{"compound": "an adatom of Cr on free-standing monolayer 2H-WS2", "method": "rev-vdW-DF2", "equilibrium charge state at midgap [e]": 1}
{"compound": "Nb substituting for S in free-standing monolayer 2H-MoS2", "method": "r2SCAN+rVV10", "equilibrium charge state at midgap [e]": 0.00}
{"compound": "Ti substituting for W in free-standing monolayer 2H-WSe2", "method": "HSE06", "equilibrium charge state at midgap [e]": -1, "most positive thermodynamically stable charge [e]": 0.00, "lowest stable charge state [e]": -2}
{"compound": "Ti substituting for Mo in free-standing monolayer 2H-MoSe2", "method": "dielectric-dependent range-separated hybrid r2SCAN", "equilibrium charge state at midgap [e]": -1, "most positive thermodynamically stable charge [e]": 1, "lowest stable charge state [e]": -2}
{"compound": "an adatom of Sn on free-standing monolayer h-BN", "method": "HSE06", "equilibrium charge state at midgap [e]": 0.00, "most positive thermodynamically stable charge [e]": 1, "lowest stable charge state [e]": -1}